Computed values

compound, symmetry, case, functional, result
InGa3AlAs2Sb3, Cm, at 6 GPa, hybrid DFT (HSE06), volume per atom 25 Å³/atom
Mg3Pb2HgS6, P3m1, -, r2SCAN+rVV10, formation energy -1.0 eV per atom